First-principles data

We ran PBE0-D3(BJ) on the gas-phase reaction YCp3(NCMe) → YCp3 + MeCN (NCMe: acetonitrile) and found that its d(Y-N) to the leaving ligand in the reactant is 2.465 Å, its Wiberg-Mayer bond order to the leaving group (total) is 0.35, its relaxed force constant of the bond that breaks is 63 N/m, its sum of Bader atomic charges over the leaving ligand in the reactant is 0.01 e and its electronic bond dissociation energy without fragment relaxation is 79 kJ/mol. When the gas-phase reaction YCl2(NEt2) → YCl2 + NEt2 is calculated with PBE0-D3(BJ), the d(Y-N) to the leaving ligand in the reactant is 2.111 Å, the Wiberg-Mayer bond order to the leaving group (total) is 0.92, the relaxed force constant of the bond that breaks is 244 N/m, the sum of Bader atomic charges over the leaving ligand in the reactant is -0.61 e and the electronic bond dissociation energy without fragment relaxation is 373 kJ/mol.